Computed values

Q: What does PBEsol on r2SCAN+rVV10 geometries give for a free-standing wurtzite (P6_3mc) ZnO(10-10) slab with 6 cation layers (2×1 cell, bare, doped with 1 Be for Zn per 34 Å² cell, dopants in the second cation layer) (remark: not checked against measurements)?
A: The solution energy (taking up wurtzite BeO and giving off wurtzite ZnO) is 0.417 eV per Be and the change on doping in the vacuum-level step (face near the dopants minus far face) is 0.06 eV.